Calculated properties

Cu6AmO8Cl [Fm-3m] by r2SCAN => heat of formation -1.2 eV atom⁻¹
Mn<sub>2</sub>FeIr<sub>9</sub> [P4/mmm] by r2SCAN => heat of formation -0.2 eV atom⁻¹
BaY4Si3O13 [P63] by r2SCAN => heat of formation -3.5 eV atom⁻¹
C7H16N8O4S2 [C2] by r²SCAN+rVV10 => heat of formation -0.4 eV atom⁻¹
Nb<sub>14</sub>PtGa [Cmmm] by r2SCAN => heat of formation -0.1 eV atom⁻¹
YMgAgGa [F-43m] by r2SCAN => heat of formation -0.4 eV atom⁻¹
VW [Pm-3m] by r2SCAN => heat of formation -0.1 eV atom⁻¹
K2PbInBr5 [Cmc21] by r²SCAN+rVV10 => heat of formation -1.3 eV atom⁻¹
SrCrTcO<sub>6</sub> [P312] by r2SCAN => heat of formation -2.2 eV atom⁻¹
Ti<sub>3</sub>Co<sub>2</sub>Al<sub>3</sub> [P-62m] by r2SCAN => heat of formation -0.4 eV atom⁻¹
VP<sub>4</sub>O<sub>12</sub> [C2/c] by r²SCAN+U => heat of formation -2.3 eV atom⁻¹
C<sub>16</sub>H<sub>18</sub>N<sub>2</sub> [P-1] by r²SCAN+rVV10 => heat of formation 0.0 eV atom⁻¹